DFT results

MACE-MPA-0 (machine-learned potential) gives CoZnO2 in Cm, no. 8 ((001)-plane biaxial strain: -3%) an energy relative to the unstrained structure of 12.27 meV per atom and an average in-plane normal stress (+ tensile, − compressive) of -5.332 GPa.
SevenNet-0 (machine-learned potential) predicts that calcium iridate in Cmcm, no. 63 has a formation energy of -1.71 eV per atom.